Computed values

We ran r²SCAN on the bromine interstitial in Ga1 O1 Zr3 in Cmcm, No. 63 and found that its relaxation volume of one Br interstitial is 31.7 Å³ and its difference in total cell magnetic moment (with minus without one interstitial Br atom) is 0.00 Bohr magnetons. We ran r²SCAN on the bromine interstitial in perovskite LaInO3 (remark: with one O atom pushed out of its site) and found that its relaxation volume of one Br interstitial is 27.6 Å³.